First-principles data

RbNa₂SbO₄ in I-42m
functional: DFT (PBEsol)
V/N: 17.0 A^3/atom

Ta₅Cr in P-3m1
functional: hybrid DFT (HSE06)
bulk modulus B: 200 GPa

Zr₃FeO in Pm-3m, at the lattice parameters of Zr₃TiO
functional: PBEsol+DMFT
largest persistent d-electron local moment in the paramagnet: 2.462 μ_B
maximum instantaneous local moment of a d shell: 2.720 μ_B

NaAgSe in P6₃/mmc
functional: hybrid DFT (HSE06)
theoretical minimum direct band gap: 0.658 eV

Mg₂Co₃As in R-3m
functional: SevenNet-0 (machine-learned potential)
V/N: 13.7 A^3/atom

Sr2Si3GeO10 in P-1
functional: MACE-MPA-0 (machine-learned potential)
G_VRH: 55.18 GPa
E_VRH: 146.5 GPa
Poisson's ratio (Hill): 0.327
longitudinal wave speed c_L in a polycrystal: 6.931 km s⁻¹
transverse sound velocity v_t of the polycrystalline aggregate: 3.511 km s⁻¹
Debye temperature from elastic wave velocities: 520.5 K

InAlS₃ in R3m, (0001) in-plane biaxial strain of +2.25%, no out-of-plane cell relaxation
functional: r2SCAN+D3(BJ)
theoretical band-gap energy: 2.22 eV

InGa₄P₅ in Imm2
functional: DFT (PBEsol)
longitudinal wave speed c_L in a polycrystal: 5.769 km s⁻¹
transverse sound velocity v_t of the polycrystalline aggregate: 3.319 km s⁻¹
Debye temperature from elastic wave velocities: 397.2 K

AlB₃N₄ in P-4m2, (001) in-plane biaxial strain of +3.6%, no out-of-plane cell relaxation
functional: GFN1-xTB (tight binding)
theoretical minimum direct band gap: 2.131 eV

MgCu₂GeTe₄ in I-42m, at 2 GPa
functional: MS2
V/N: 26.9 A^3/atom

Ge₂N₂O in Cmc2₁
functional: OFR2
E_f: -0.63 eV/atom

Mg₃Hf₂TiIr₃Ga₃ in Imm2
functional: rev-vdW-DF2
remark: doubtful: it includes the strain energy of another functional's geometry
E_f: -0.49 eV/atom